Computed values

a GaAlAsSb(100) slab (Pmm2, No. 25) (thickness t = 10.5 Å) was studied in r²SCAN, where its E_vac − E_CBM equals 4.2 eV.
Within HSE06, a (10-11) film of SiO2 (silica) (thickness ≈ 14 Å, Se substituted for the outermost O) is found to have an E_vac − E_CBM of 4.3 eV.
Within HSEsol+SOC, a LaBrI2(001) slab (P21/m, No. 11) (thickness t = 7.5 Å) is found to have an E_vac − E_CBM of 3.4 eV.
Within WC, sulfur substituting for selenium (SSe) in a sheet of GaSe (gallium selenide) (sublattice concentration 1/18) is found to have an E_vac − E_CBM of 3.7 eV.
Within HSE12, the (11-20) surface of LaCuS2 (P3m1) (10.1 Å film) is found to have an E_vac − E_CBM of 2.1 eV.
Within PBEsol+D3, a KInTe2(100) slab (I4/mcm, No. 140) (thickness t = 12.8 Å) is found to have an E_vac − E_CBM of 3.9 eV.
a HfWO4(110) slab (I41md, No. 109) (thickness t = 7.2 Å) was studied in r2SCAN+D3(BJ)-ATM, where its E_vac − E_CBM equals 3.9 eV.
a RuSbAs(010) slab (P21/c, No. 14) (thickness t = 16.1 Å) was studied in PBEsol, where its E_vac − E_CBM equals 4.8 eV.